## bare monoclinic HfO2(001), surface Hf atom (bonded to 4 O, and to O of the adsorbate; 0.8 Å below the adsorbate-free surface's top heavy atom) beside reacted iPrOH (split into C3H7O (on Hf) and H (on O)), coverage 0.95 per nm²
PBEsol ΔSCF on r2SCAN+rVV10 geometries results
remark: its lab check passed, but had no case like this; the surface is metastable, as it has a lower form; its calibration, in a metal, may not carry over; other products may be lower; less sure for a transition metal in a compound
EB(Hf 4f7/2) (adsorbate-free surface E_vac = 0, calibrated to one experimental line): 21.45 eV